Crystal, Case, Theory, Remark, in-plane epitaxial strain applied through basal lattice constant a (positive for tension) [%], εin-plane imposed through lattice constant c (tensile strain positive) [%]
rutile TiO2 with 2 Al for Ti and 1 O vacancy in 8 formula units, "lowest arrangement found, (101) film clamped to the lattice of MoO2, space group P1", r2SCAN+rVV10, not checked against measurements; the film keeps a shear from its dopants' order, 6.94, -5.85